r²SCAN predicts that GeMnZr in Pnma, no. 62 has a degree of elongation of the equilibrium particle shape of 1.04, a degree of flatness of the equilibrium particle shape of 1.01, a Wulff area fraction of the main facet family of 35 %, a ⟨γ⟩_Wulff of 1.78 J/m2, an energy of formation of a 5 nm nanocrystal of -0.465 eV per atom and a sphericity of the Wulff shape of 0.94. r²SCAN predicts that TaN in P-62m has a degree of elongation of the equilibrium particle shape of 1, a degree of flatness of the equilibrium particle shape of 1.22, a Wulff area fraction of the main facet family of 52 %, a ⟨γ⟩_Wulff of 2.768 J/m2, an energy of formation of a 5 nm nanocrystal of -1.110 eV per atom and a sphericity of the Wulff shape of 0.95.